Computed values

crystal	space group	theory	formation energy from the elements [eV atom⁻¹]
TaRuGe	P-6m2	LDA	-0.38
Sr2PtSe	R-3m	PET-OMat-S+D3(BJ) (machine-learned potential)	-1.29
Mg2ScWS6	R3	r2SCAN	-1.28
AlSnTe₃	No. 162	r²SCAN+rVV10+SOC	-0.27